Calculated properties

DFT (r2SCAN) run on MgO2Zn (Pmc21, orthorhombic), Nb atom occupying a Zn lattice site, chemically ordered alloy finished: nearest-neighbour Nb–O distance, charge state +3 = 1.87 angstrom, magnitude of the Nb displacement from its lattice site for defect charge +3 = 0.08 angstrom, nearest-neighbour Nb–O distance, charge state +2 = 1.92 angstrom, magnitude of the Nb displacement from its lattice site for defect charge +2 = 0.22 angstrom, nearest-neighbour Nb–O distance, charge state +1 = 2.02 angstrom, magnitude of the Nb displacement from its lattice site for defect charge +1 = 0.31 angstrom